Q: What does r2SCAN+rVV10, against HSE06's band edges give for a zinc dopant on an aluminum site in Al2SeTe2 (#44)?
A: The Zn's acceptor level above the valence-band top is 0.64 eV and the defect's deepest level, from the nearer band edge is 0.64 eV.

Q: What does r2SCAN+rVV10, against HSE06's band edges give for Zn on Al's site in MgAlSbTe (Pca21)?
A: The Zn's acceptor level above the valence-band top is 0.48 eV and the defect's deepest level, from the nearer band edge is 0.48 eV.

Q: What does r2SCAN+rVV10, against HSE06's band edges give for a zinc dopant on an yttrium site in Mg2N4SbY (#13) (remark: with a trapped carrier that spread in a larger cell)?
A: The Zn's acceptor level above the valence-band top is 0.27 eV and the defect's deepest level, from the nearer band edge is 0.27 eV.